Simulation summary

Formula	System	Functional	Remark	¹¹⁵In quadrupolar coupling constant C_Q [MHz]
amorphous In-Ga mixed oxide with a molar In-to-Ga ratio of 1:1	In atom (bonded to 5 O; 3.23 Å from the defect) at interstitial H (charge -1; as a hydroxyl; nearest metals Ga at 2.4 Å, Ga at 2.4 Å, Ga at 2.6 Å, In at 2.9 Å and In at 3.1 Å)	LAK on r2SCAN geometries	such values missed their lab check, which had only other elements; a learned potential made the glass; it may ionize in a larger cell; metals trap two of the electrons, and in HSE06 such forms are almost never as stable as charge +1; includes a lasting rearrangement of the glass	-250